Computed values

Task: estimate the r2SCAN result for Al2Co9V in P4/mmm, no. 123.
Answer: Drude plasma energy ħΩ_p 3.30 eV, rms band velocity at the Fermi level 2.62 ×10⁵ m/s, resistivity–mean free path product (ρλ) 14.4 ×10⁻¹⁶ Ω m², plasma frequency along the direction where it is lowest 2.26 eV, highest plasma frequency ω_p in any direction 3.71 eV and resistivity–mean free path product along the best axis 11.6 ×10⁻¹⁶ Ω m²

Task: estimate the r2SCAN+rVV10 result for C8H9N3 in P2_1/c, no. 14.
Answer: energy spacing of the two uppermost valence bands 0.00 eV